First-principles data

Compound & Space group & Theory & Result \\
\hline
orthorhombic Ca$_{2}$PdPt$_{2}$ & Immm & r2SCAN meta-GGA & mean net atomic charge of Ca from Bader analysis 1.40 e; mean net atomic charge of Pd from Bader analysis -0.58 e; mean net atomic charge of Pt from Bader analysis -1.11 e \\
orthorhombic TaVSn & Cmcm & r2SCAN meta-GGA & mean net atomic charge of Ta from Bader analysis 0.15 e; mean net atomic charge of V from Bader analysis 0.58 e; mean net atomic charge of Sn from Bader analysis -0.73 e \\